DFT results

ordered Ta0.5Nb0.5N (Ama2, No. 40), under biaxial strain of +1.6% in the (100) plane; GGA-PBE; E(ε) − E(0) 12.43 meV per atom; average in-plane stress (tensile positive) 11.29 GPa